Calculated properties

Q: What does r²SCAN+U give for TiOF2 (titanium oxyfluoride) in Amm2, #38 (element: K)?
A: The calculated E_g after K filling is 0.45 eV.